DFT results

crystal; symmetry; theory; volume [Å³ per atom]
Ti₃Ta; Fm-3m, no. 225; PET-OMat-S (machine-learned potential); 17.3